{"formula": "(2×1)-reconstructed Si(100) surface with one H per dimer atom, of which 5.1 per nm² are then replaced with F", "case": "recoil ejection of SiF from the surface, surface-normal impulse toward the vacuum on all of SiF, linked to the slab by 3 Si–Si bonds, its Si located 1.52 Å below the uppermost atom, 1.18 nm² cell at 0 K", "xc": "DFT-r2SCAN", "remark": "on a coarse k-mesh that may miss the band edges", "calculated band gap of the slab (before the kick) [eV]": 1.49}